{"compound": "CoFe", "space_group": "Cmme", "system": "(010) facet, slab thickness = 8.1 Å", "method": "EAM (force field)", "surface energy [J/m2]": 1.8}
{"compound": "BNbO4", "space_group": "I41/amd", "system": "(110) facet, slab thickness = 6.5 Å", "method": "LDA", "surface energy [J/m2]": 1.8}
{"compound": "CoNiB2", "space_group": "Pmc21", "system": "(010) facet, slab thickness = 11.7 Å", "method": "PET-OMat-S (machine-learned potential)", "surface energy [J/m2]": 2.1}
{"compound": "breithauptite (NiSb)", "system": "(10-10) facet, slab thickness = 13.7 Å", "method": "PBE", "surface energy [J/m2]": 0.8}